DFT results

InGaAlAs3 (P3m1), (11-20) surface, 4.2 Å film by LDA => ionization energy 5.42 eV
LaAgMg2 (Fm-3m) by r²SCAN => calculated band gap 0.00 eV
InAl5N6 (P31m) by PET-MAD-S 1.6 (machine-learned potential) => volume 11.2 Å³ per atom
Nb2AsP (Pmm2), (100) surface, 15.2 Å film by GGA-PBE (remark: doubtful: it includes the strain energy of another functional's geometry) => surface energy 2.27 J/m²
In2GaAs2Sb (Imm2) by GGA-PBEsol => volume 28.2 Å³ per atom
CuZnSe2 (R3m), P substituting for Se (next to 3 Cu and 1 Zn), 25% P by GGA-PBE => density of states within about 0.4 eV of the Fermi level 0.528 states/eV per atom
tantalum nitride (P-62m) by revPBE => density of states within about 0.2 eV of the Fermi level 0.097 states/eV per atom
VNbAs4(0 1 0) slab (Cm), 6.7 Å slab by GGA-PBE => surface energy 1.45 J/m²